Simulation summary

compound; symmetry; functional; result; experimental value
KTl; P6_3/m; the learned potential PET-MAD, at its own relaxed structure and not DFT's; "volume in a learned potential, at its own relaxed structure 53.04 Å³ per atom; formation energy in a learned potential, at its own relaxed structures -0.111 eV per atom; energy above rivals in a learned potential, at its own relaxed structures 94 meV per atom"; KTl (Cmce): formation enthalpy = -13.5 kcal/mol (298 K)
HfNbIr3Zn; P4/nmm; DFT-r2SCAN; "shear modulus 99 GPa; Young's modulus 261 GPa"; -